Simulation summary

## 2H-molybdenum disulphide, Fe_Mo center, 1 in every 8 substituted
optB88-vdW results
M_tot per cell: 2.002 μ_B
max. atomic spin moment ms: 1.678 μ_B